| Formula | Symmetry | System | Functional | Density of states within about 0.2 eV of the Fermi energy [states/eV per atom] |
|---|---|---|---|---|
| ZrCu3 | P63/mmc | - | DFT (r2SCAN) | 0.693 |
| Nb1 Ta1 Ti3 | - | slab model of the (110) surface, about 10 Å thick (on the ordered crystal's own axes) | OFR2 | 1.600 |
| Rh8Sn | I4/mmm | (001) surface, 3.8 Å film | r²SCAN+D3(BJ) | 1.840 |
| Ba1 Ni1 Pd1 Zn1 (11-20) | R3m | 8.6 Å film | r²SCAN+rVV10 | 0.530 |